{"compound": "gas-phase dissociation Se(NH2)(NEt2)⁻ → Se(NEt2) + NH2⁻", "method": "ωB97M-V//ωB97X-D3(BJ)", "remark": "not checked against measurements; the ion is at best metastable", "D(0 K) [eV]": 1.38}
{"compound": "reaction MoH(NH3)Cp2* → Mo(NH3)Cp2* + H* on Mo/N-terminated β-Mo2N(001)", "method": "harmonic transition-state theory on optB88-vdW//rev-vdW-DF2", "remark": "the same calculation in rev-vdW-DF2 missed its lab check on barriers; an adsorbate's ring lies on the surface, and has nearly left its metal", "lg(k_fwd/s⁻¹) at 200 °C": 11.5, "lg(k_fwd/s⁻¹) at 300 °C": 11.9, "lg(k_fwd/s⁻¹) at 400 °C": 12.1, "log10 of the reverse reaction rate per site in s⁻¹ at unit coverages and 300 °C": 11.1}
{"compound": "subsurface interstitial F under the stepped Rh(211) surface", "system": "1.4 F atoms/nm², most stable site up to 2.15 Å deep", "method": "BEEF-vdW on rescaled rev-vdW-DF2 geometries", "remark": "the same calculation in rev-vdW-DF2 missed its lab check on pure metals; a host atom moved far off its site", "ΔE_abs = E(host + F) + ½ E(H2, gas) − E(host) − E(HF, gas) [eV]": 3.55, "energy referenced to fluorine adsorbed on the surface [eV]": 4.01}
{"compound": "hydroxylated (0001) surface of α-Al2O3 with a bridging OH density of 15.3 nm⁻²", "system": "Al atom (bonded to 3 H and N, and to O of the surface) of intact adsorbed AlH3(NEtMe2), surface coverage 0.73 nm⁻²", "method": "HSE06 ΔSCF on r2SCAN+rVV10 geometries", "remark": "not checked against measurements", "core-level Al 2p3/2 binding-energy shift (relative to Al bonded to 3 H and N in gaseous AlH3(NEtMe2)) [eV]": -1.05}
{"compound": "NbAs", "space_group": "I4_1md, No. 109", "system": "free-standing (112) slab, 0.68 nm thick,, [1-10] transport at 300 K, asymmetrically terminated film of 6 atomic planes, Nb-terminated top side decorated with ordered N adatoms at an areal density of 3.2 nm⁻²", "method": "RPBE on rescaled r2SCAN geometries", "remark": "not checked against measurements; functionals differ widely on its moments", "ballistic Landauer conductance per unit width at μ − EF = -0.2 eV [G₀/nm]": 1.20, "ballistic Landauer conductance per unit width at μ − EF = -0.1 eV [G₀/nm]": 1.15, "ballistic Landauer conductance per unit width at μ − EF = +0.1 eV [G₀/nm]": 1.62, "ballistic Landauer conductance per unit width at μ − EF = +0.2 eV [G₀/nm]": 1.88}
{"compound": "YAl3N4", "space_group": "Cm, No. 8", "system": "substitutional Br impurity at the N site (Br_N), ordered compound, not a random alloy, Wyckoff site 2a, 4 × Al at d_avg = 2.02 Å", "method": "HSE06", "remark": "a lower state may be missing; the host's gap may be too narrow; not converged with the cell's size", "(2+/0) level relative to the valence band maximum [eV]": 3.48, "(2+/0) level's depth below the conduction band minimum [eV]": 0.25}
{"compound": "amorphous Ga-Zn oxide (Ga:Zn = 1:1)", "system": "O atom (bonded to 4 Zn; 3.94 Å from the defect) at an O vacancy holding two H (charge 0; as two H on metals; the missing O was bonded to 2 Ga and 1 Zn; nearest metals Ga at 1.8 Å, Ga at 2.1 Å, Zn at 2.1 Å, Ga at 3.5 Å and Zn at 3.7 Å)", "method": "r²SCAN", "remark": "not checked against measurements; a learned potential made the glass; with the core hole its sign may differ", "initial-state oxygen 1s core-electron binding energy minus its mean value in the film without defects [eV]": -0.47, "O 1s binding energy shift in the initial-state approximation, relative to the same atom without the defect [eV]": 0.02}
{"compound": "Co", "space_group": "P63/mmc", "system": "free-standing 3.96 nm thick (0001) film, 20 atomic layers, 300 K, current along [11-20]", "method": "PBEsol", "remark": "not checked against measurements", "ballistic conductance per unit width G/W [G₀/nm]": 57.4, "ballistic conductance per unit area [×10¹⁵ S/m²]": 1.12, "ratio of ballistic conductance per cross-sectional area to that of the bulk": 1.01, "conductivity relative to bulk at the same constant relaxation time": 0.997, "G↑/(G↑ + G↓) in the ballistic limit (↑ = majority spin) [%]": 44}
{"compound": "anatase-phase TiO2 (space group I41/amd) with 3.12% of the O atoms replaced by H (1.8×10²¹ cm⁻³)", "system": "neutral dopants in a periodic supercell, undoped r2SCAN lattice parameters", "method": "r²SCAN", "remark": "not checked against measurements", "mean stress-free linear lattice strain [%]": -0.028, "relative change in lattice parameter c on relaxing the cell [%]": -0.491, "fractional change in lattice spacing normal to c if the supercell were relaxed [%]": 0.204, "dopant-induced linear strain normalized to dopant density [Å^3]": -0.15, "calculated Eg(strained) − Eg(unstrained) for the dopant-induced lattice strain alone [eV]": -0.027}
{"compound": "Si vacancy near the interface of HfO2/SiO2 on (001)-oriented Si", "system": "4-fold Si-coordinated site in Si, 1.7 Å away from interface 1, where the upper Si(001) face meets SiO2", "method": "HISS", "remark": "one site in one model; includes a wider rearrangement of the stack; not converged with the cell's size; the same calculation in HSE06 missed its lab check", "effective U for charge state -1 [eV]": 0.70}
{"compound": "a-In–Ga–Zn–O with cation ratio In:Ga:Zn = 5:1:3", "system": "O atom (of a hydroxyl; neighbours Zn at 2.20 Å (which has 5 O), In at 2.25 Å (6 O), In at 2.32 Å (5 O), In at 2.46 Å (6 O); H at 0.975 Å; 0.98 Å from the defect) at interstitial H (charge +1; as a hydroxyl; nearest metals Zn at 2.6 Å, In at 2.6 Å, In at 2.7 Å, In at 2.7 Å and In at 2.8 Å), 1 eV smearing, energy calibration from the experimental ZnO peak position", "method": "r2SCAN with a full core hole", "remark": "such values missed their lab check; a learned potential made the glass", "oxygen K-edge photoabsorption onset (defined by σ reaching 0.25 Mb) [eV]": 533.41, "centre of gravity of the oxygen K-edge X-ray absorption spectrum over 528–548 eV [eV]": 539.27, "1st peak energy in O K-XANES (of 2 peaks) [eV]": 536.8, "hν at the 2nd of 2 O K-edge absorption maxima [eV]": 539.2}
{"compound": "SiCl4 adsorbed on Co/Si-terminated CoSi(100) precovered with 2.6 acac per nm²", "system": "1.56 nm² cell, acac: acetylacetonate", "method": "RPBE//rev-vdW-DF2", "remark": "the same calculation in rev-vdW-DF2 missed its lab check on clean surfaces", "adsorption energy E_ads (negative = bound) [eV]": 0.18}
{"compound": "Pd2Al3", "space_group": "P-3m1, No. 164", "system": "free-standing (11-20) slab, 0.84 nm thick,, 4-monolayer film, J ∥ [1-100], 300 K", "method": "PBEsol + non-self-consistent spin-orbit coupling on rescaled r2SCAN geometries", "remark": "not checked against measurements", "ballistic Landauer conductance per unit width at μ − EF = -0.2 eV [G₀/nm]": 6.51, "ballistic Landauer conductance per unit width at μ − EF = -0.1 eV [G₀/nm]": 6.06, "ballistic Landauer conductance per unit width at μ − EF = +0.1 eV [G₀/nm]": 6.70, "ballistic Landauer conductance per unit width at μ − EF = +0.2 eV [G₀/nm]": 6.57}
{"compound": "clean TiN(100)", "system": "surface Ti atom (bonded to 5 N, and to C of the adsorbate; 0.1 Å below the adsorbate-free surface's top heavy atom) beside intact adsorbed CF2, surface coverage 0.86 nm⁻²", "method": "PBEsol ΔSCF on r2SCAN+rVV10 geometries", "remark": "its lab check passed, but had no case like this; its calibration, in a metal, may not carry over", "Ti 2p3/2 core-level binding energy (CLBE, Fermi-level reference, aligned to one measured peak) [eV]": 454.79}
{"compound": "the gas-phase ligand exchange TaCp(CO)4 + AlCl3 → TaCl(CO)4 + AlCpCl2", "method": "r2SCAN-D4//ωB97X-D3(BJ)", "remark": "not checked against measurements", "298 K reaction enthalpy [kJ mol⁻¹]": 130.8}
{"compound": "reaction Ru(Me-amd)2(CO)2* → Ru(Me-amd)(CO)2* + Me-amd* on Ru(0001) precovered with 5.7 NH per nm²", "system": "1.59 nm² cell, Me-amd: N,N'-dimethylacetamidinate", "method": "harmonic transition-state theory on rev-vdW-DF2", "remark": "this method missed its lab check on clean surfaces' barriers; may be too fast, as any rise to the separated fragments isn't counted", "lg(k_fwd/s⁻¹) at 200 °C": 6.6, "lg(k_fwd/s⁻¹) at 300 °C": 7.8, "lg(k_fwd/s⁻¹) at 400 °C": 8.6, "log10 of the reactive sticking coefficient at 300 °C, neglecting site blocking by the layer": 0.0}
{"compound": "Ta2N", "space_group": "P-31m, No. 162", "system": "interstitial Ar diffusion, highest value over in-plane directions of (001), 1 bar of Ar, hypothetical dilute solution without any compound forming", "method": "r2SCAN + harmonic transition-state theory", "remark": "not checked against measurements; the lowest interstitial has a host atom off its site, which may take a high barrier to reach; in the undisturbed crystal it would dissolve less, bind to vacancies more strongly and perhaps move faster; the small cell strains the saddle, raising its energy", "common logarithm of the permeability coefficient in atoms per metre per second at 100 °C": -158.8, "common logarithm of the permeability coefficient in atoms per metre per second at 400 °C": -81.5, "common logarithm of the permeability coefficient in atoms per metre per second at 800 °C": -45.6}
{"compound": "a-In–Ga–Zn–O with cation ratio In:Ga:Zn = 1:1:4", "system": "O atom (bonded to 2 In and 2 Zn; 3.75 Å from the defect) at an O vacancy (charge 0; the missing O was bonded to 4 Zn; nearest metals Zn at 1.6 Å, Zn at 1.9 Å, Zn at 1.9 Å, Zn at 3.0 Å and In at 3.6 Å)", "method": "LAK on r2SCAN geometries", "remark": "such values missed their lab check; a learned potential made the glass", "¹⁷O quadrupole coupling constant (C_Q) [MHz]": -3.65}
{"compound": "2H-MoTe2", "system": "Co interstitial (Co_i)", "method": "r2SCAN+rVV10 with HSE06 band edges", "remark": "a lower state may be missing", "max. stable charge state q [e]": 1, "lowest charge state that is stable [e]": -1}
{"compound": "the product complex of the gas-phase silylation Ti(CH3)Cl3 + SiH2Cl2 → Ti(SiHCl2)(CH3)Cl2 + HCl", "system": "singlet", "method": "ωB97X-D3(BJ)", "r(H–Cl) for the bond made in the reaction [Å]": 1.31, "H–Cl Mayer BO (bond made in the reaction)": 0.85}
{"compound": "stepped Ir(211) with one Ir atom at a depth of 4.6 Å replaced by Sc", "method": "rev-vdW-DF2", "height of Sc relative to the top atomic plane of the clean surface [Å]": -4.58, "off-centre displacement of the scandium atom [Å]": 0.02, "shortest d(Sc–Ir) [Å]": 2.73, "Bader charge on Sc [e]": 1.45, "maximal displacement magnitude among host atoms [Å]": 0.06}
{"compound": "polar orthorhombic (Pca21) Hf0.25Zr0.75O2 with Y on 12.5% of the cation sites and compensating vacancies on 3.12% of the O sites", "system": "stress-free, one quasi-random Zr21Hf7Y4O62 cell, uniform polarization reversal through the tetragonal structure", "method": "r2SCAN+rVV10", "remark": "a more distorted form of the stress-free polar phase is lower", "average volume per cation in the transition-state structure [Å^3]": 34.20, "calculated Eg (at the transition state) [eV]": 4.27}
{"compound": "prereaction complex for gas-phase formation of MoH(C6H6)I(CO)2 from Mo(C6H6)(CO)2 and HI by oxidative addition (OA)", "system": "multiplicity: singlet", "method": "ωB97X-D3(BJ)", "entropy relative to the separated reactants at 298 K and 1 bar [J/(mol K)]": -132.5, "Hirshfeld fragment charge (first reactant) [e]": -0.16}
{"compound": "clean copper (110) surface", "system": "ordered monolayer of the thiol C6H6S (R-SH → RS* + ½ H2, R = phenyl), 2-molecule cell, 4.46 molecules/nm²", "method": "r2SCAN+rVV10 on rev-vdW-DF2 geometries", "remark": "not checked against measurements; without the metal adatoms that real thiolates bind; a thicker slab binds a little more weakly", "per-molecule reaction energy ΔEr (from the uncoated surface and gaseous reactant, ΔEr < 0 favorable) [eV]": -1.94}
{"compound": "NiSi", "space_group": "Pnma", "system": "MnP-type structure, axes b < a < c, in uniaxial strain normal to (001), lateral lattice held", "method": "r²SCAN", "remark": "not checked against measurements; approximate; only a few wavevectors were tested", "critical true stress σc (elastic instability occurs first) [GPa]": 19.3, "critical engineering tensile strain εc for the first lattice instability [%]": 11.3}
{"compound": "InGaZnO4", "space_group": "P2/m", "system": "N on O's site next to a vacancy of In, Ga and Zn ordered in rows, charge +1, spin 1/2, on the In site with 6 O at a mean 2.19 Å and the O site with 1 Ga and 3 In at a mean 2.15 Å, about C1 symmetry, nucleus: Ga with 5 O at 1.86 to 2.11 Å, 2.95 Å from the atom with the most spin", "method": "r2SCAN on HSE06 geometries", "remark": "the isotropic part lacks core polarization; in a test radical the isotropic part was over 25% off the all-electron value", "gallium-69 contact hyperfine constant [MHz]": 29.0, "⁶⁹Ga anisotropic hyperfine parameter b (A∥ = a + 2b) [MHz]": 1.81}
{"compound": "TiSi2", "space_group": "Fddd, No. 70", "system": "Co randomly substituted for Ti, concentration 36% on the titanium sublattice, 11.9 per 100 sites overall", "method": "PBEsol", "typical nearest-neighbor distance d(Co–Co) [Å]": 3.41, "typical shortest Co–Ti distance for each Co atom [Å]": 2.99, "typical shortest Co–Si distance for each Co atom [Å]": 2.35, "typical nearest-neighbor distance d(Ti–Ti) [Å]": 3.09, "typical shortest Ti–Si distance for each Ti atom [Å]": 2.51, "typical nearest-neighbor distance d(Si–Si) [Å]": 2.48}
{"compound": "near-interfacial V_O defect with one N atom added, a-Al2O3 on a-In3GaZn2O8", "system": "d_int = 2.6 Å (in a-In3GaZn2O8, from interface #1)", "method": "HSE06", "remark": "one site in one model; the defect moves or rebonds away from this site", "total spin magnetization in charge state +4 [μB]": 1, "nearest-neighbour distance of the N atom (N–O), q = +4 [Å]": 1.320, "intrinsic atomic orbital (IAO) partial charge of N in charge state +4 [e]": 0.11, "Hirshfeld spin population of the most spin-polarized atom, N, charge state +4 [μB]": 0.46}
{"compound": "low-cristobalite SiO2 (101) facet carrying trimethylsilyloxy groups at 2.4/nm² and OH at 2.4/nm²", "system": "Zr atom (in a molecule with no bond to the surface; bonded to 3 N and 5 C) of intact adsorbed ZrCp(NMe2)3, surface coverage 0.61 nm⁻²", "method": "r2SCAN ΔSCF on r2SCAN+rVV10 geometries", "remark": "its lab check passed, but had no case like this; one of several forms of this termination; its calibration, in a metal, may not carry over; less sure for a transition metal in a compound", "BE(Zr 3d5/2) relative to E_vac of the surface prior to adsorption (single-line experimental calibration) [eV]": 184.74}
{"compound": "aqueous [Ce(C10H13N2O8)(H2O)2]", "system": "distorted dodecahedral, doublet, ligand bound by 2 amine N and 4 carboxyl O, protonated at carboxyl O; ligand, in any protonation state: ethylenediaminetetraacetate", "method": "ωB97M-V/SMD//B3LYP-D4 with no outer waters", "Ce charge in Knizia's intrinsic atomic orbital scheme [e]": 1.38, "intrinsic atomic orbital charge on the ethylenediaminetetraacetate ligand [e]": -1.68, "average IAO charge per water ligand [e]": 0.15, "maximum hydrogen IAO charge [e]": 0.439, "spin population on Ce": 1.01}
{"compound": "PtAl2", "space_group": "Fm-3m", "system": "Mn on Al's site, rich limits set by the pure elements or spontaneous vacancies, ignoring other compounds", "method": "RPBE on r2SCAN geometries", "remark": "not checked against measurements", "defect formation energy of dissolved Mn, Pt-rich chemical potentials, bulk Mn reference [eV]": -0.18, "defect formation energy of dissolved Mn, Al-rich chemical potentials, bulk Mn reference [eV]": 1.14}
{"compound": "zinc-blende GaSb", "system": "vacancy–vacancy complex (v_Ga–v_Sb), charge -2, atom: Ga with 3 Sb at 2.61 to 2.62 Å, 3.2 Å from the defect", "method": "r2SCAN ΔSCF", "remark": "such values missed their lab check, which had only other elements; one k-point can split like atoms by about 0.3 eV; less sure, as charge may have moved towards the hole", "ΔEB(Ga 2p) relative to the perfect crystal [eV]": 0.15, "final-state contribution to the Ga 2p core-level shift relative to the perfect crystal [eV]": -0.10}